Computed values

V3Cr5 [Im-3m], neutral Cr vacancy (next to 2 Cr and 6 V), 32-atom cell | DFT (LDA) | density of states within about 0.4 eV of the Fermi level 0.907 states/eV per atom
discandium carbide [P-3m1, #164], scandium-site lanthanum, substituted fraction x = 1/18 | vdW-DF | density of states within about 0.4 eV of the Fermi level 0.856 states/eV per atom
FeNiGa$_2$ [P4/mmm, #123] | HSEsol | density of states within about 0.4 eV of the Fermi level 0.183 states/eV per atom
Ta$_4$V$_9$ [R-3m, #166] | DFT-PBEsol | density of states within about 0.4 eV of the Fermi level 1.125 states/eV per atom
Ba$_3$Pd$_2$Ag$_7$ [C2/m, #12], neutral palladium on the silver site (6-fold site), 36 atoms per supercell | DFT-PBEsol | density of states within about 0.4 eV of the Fermi level 0.458 states/eV per atom
Hf$_4$ZnN$_2$S [P-6m2, #187], nitrogen-site selenium, substituted fraction x = 1/8 | DFT-PBEsol | density of states within about 0.4 eV of the Fermi level 0.353 states/eV per atom
Zr4SnC2Se [P-6m2], neutral Se-on-C antisite, 32-atom cell | BEEF-vdW (remark: doubtful) | density of states within about 0.4 eV of the Fermi level 0.340 states/eV per atom
Zr2NiAl8 [P4/mmm] | mBEEF | density of states within about 0.4 eV of the Fermi level 0.356 states/eV per atom
Ti$_2$Sn [P6$_3$/mmc, #194], tin-site yttrium, substituted fraction x = 1/12 | r2SCAN+SOC (remark: doubtful: the average over energy may be far from the value at the Fermi level itself, and can even change the other way) | density of states within about 0.4 eV of the Fermi level 0.869 states/eV per atom
LiBa$_2$PtO$_6$ [Fm-3m, #225], neutral barium vacancy, 40 atoms per supercell | DFT-PBEsol | density of states within about 0.4 eV of the Fermi level 0.750 states/eV per atom
Ti5CuSb2 [C2/c], neutral Ti vacancy (15-fold site), 32-atom cell | SOGGA | density of states within about 0.4 eV of the Fermi level 1.193 states/eV per atom
ordered BaMg$_2$In$_{0.5}$Ga$_{1.5}$ [P-4m2, #115] | DFT-PBEsol | density of states within about 0.4 eV of the Fermi level 0.647 states/eV per atom
Ti$_3$Ru$_2$ [P4/mmm, #123] | BEEF-vdW | density of states within about 0.4 eV of the Fermi level 0.624 states/eV per atom
CaZrCu$_2$ [P4/mmm, #123], neutral copper vacancy, 32 atoms per supercell | DFT-r2SCAN | density of states within about 0.4 eV of the Fermi level 0.782 states/eV per atom
Rh$_5$Sn$_3$ [Cmmm, #65] | MS-B86bl | density of states within about 0.4 eV of the Fermi level 0.473 states/eV per atom
Sc$_2$CrCo$_3$ [C2/m, #12] | DFT-PBEsol | density of states within about 0.4 eV of the Fermi level 0.847 states/eV per atom | spin polarisation near the Fermi level 58.57 % | largest spin moment on one atom 2.021 μB
Mo$_3$VS$_7$Te [Pm, #6], sulfur-site antimony (site 7 of 7), substituted fraction x = 1/14 | DFT (LDA) | density of states within about 0.4 eV of the Fermi level 0.367 states/eV per atom
Ca$_3$MgPd$_8$ [R3m, #160], calcium-site cadmium (next to 3 Ca, 1 Mg and 12 Pd), substituted fraction x = 1/12 | DFT-PBEsol (remark: doubtful) | density of states within about 0.4 eV of the Fermi level 0.607 states/eV per atom
Mo$_5$Ru$_8$Co [Cm, #8] | HSE12s | density of states within about 0.4 eV of the Fermi level 0.765 states/eV per atom
In$_3$O$_4$ [I4$_1$/amd, #141], indium-site tin (4-fold site), substituted fraction x = 1/12 | DFT (LDA) | density of states within about 0.4 eV of the Fermi level 0.131 states/eV per atom
La2Pd2Cu [Immm], neutral La vacancy, 40-atom cell | HISS | density of states within about 0.4 eV of the Fermi level 0.564 states/eV per atom
Au$_3$Cu$_7$Ga$_4$ [P-1, #2], neutral gallium vacancy (next to 3 Au and 7 Cu), 28 atoms per supercell | DFT-r2SCAN | density of states within about 0.4 eV of the Fermi level 0.297 states/eV per atom
Sc$_3$Ru$_2$In$_3$ [P31m, #157], neutral indium on the scandium site, 24 atoms per supercell | optPBE-vdW | density of states within about 0.4 eV of the Fermi level 0.693 states/eV per atom
D88 pentatitanium trisilicide | DFT-HSE06 | density of states within about 0.4 eV of the Fermi level 0.395 states/eV per atom
Pd$_5$Ag$_7$Sn$_3$Sb [Pm, #6], silver-site lead (site 6 of 7), substituted fraction x = 1/14 | DFT-HSE06 | density of states within about 0.4 eV of the Fermi level 0.301 states/eV per atom
LaZnAl$_2$Si [I4mm, #107], neutral lanthanum on the aluminum site, 25 atoms per supercell | AM05 | density of states within about 0.4 eV of the Fermi level 0.482 states/eV per atom
ZnGeSe [P3m1] | DFT-HSE06 | density of states within about 0.4 eV of the Fermi level 0.311 states/eV per atom
Ti2InN [P63/mmc], Ta substituting for Ti, 1 in 16 | AM05 | density of states within about 0.4 eV of the Fermi level 0.524 states/eV per atom
TiHf5C5N [P2/m], neutral H interstitial, 24-atom cell | DFT-PBEsol | density of states within about 0.4 eV of the Fermi level 0.181 states/eV per atom
BaAg$_2$Al$_2$ [P4/nmm, #129], neutral silver vacancy (4-fold site), 30 atoms per supercell | DFT-PBEsol | density of states within about 0.4 eV of the Fermi level 0.573 states/eV per atom
Sr$_2$MgCu$_3$As$_4$ [C222, #21], copper-site manganese (5-fold site), substituted fraction x = 1/9 | DFT-r2SCAN | density of states within about 0.4 eV of the Fermi level 0.144 states/eV per atom | net spin moment of the cell 4.305 μB | largest spin moment on one atom 3.837 μB
HfZrO [P2/m, #10] | DFT-PBEsol | density of states within about 0.4 eV of the Fermi level 0.336 states/eV per atom